Computed values

Compound, Symmetry, Method, N_4d(EF) of Zr in states/(eV·Zr atom), N_3p(EF) of Si in states/(eV·Si atom), N_4p(EF) of Se in states/(eV·Se atom)
Zr5Si2Se2, Cmce, r2SCAN, 0.59, 0.083, 0.087